Ba2 F6 Mg1 (space group P21/c, No. 14)
functional: DFT (r2SCAN)
effective mass of electrons: 0.54 mₑ